{"formula": "ZrRu4Sn3", "sg": "I4/mmm", "xc": "DFT (r2SCAN)", "nearest neighbours (Ru–Sn) [Å]": 2.75, "nearest neighbours (Zr–Ru) [Å]": 2.80}
{"formula": "orthorhombic RhPt2Zn8", "sg": "Immm", "xc": "DFT (r2SCAN)", "nearest neighbours (Rh–Zn) [Å]": 2.57, "nearest neighbours (Pt–Zn) [Å]": 2.60, "nearest neighbours (Zn–Zn) [Å]": 2.62}